First-principles data

GGA-PBE predicts that the (11-20) surface of MoRh [P-6m2] (8.2 Å film) has a calculated band gap E_g of 0.0 eV. In the lab, bulk MoRh (phase not stated) shows a band gap of 0 eV (a metal, no gap).
WC gives the (11-20) surface of Li2CdZnP2 [R3m] (4.2 Å film) a VBM depth below vacuum of 4.1 eV.